According to TM, ordered Mg0.75Cd0.25S (P-43m, no. 215) has a mixing enthalpy with respect to F-43m CdS and F-43m MgS of -1.963 meV per atom.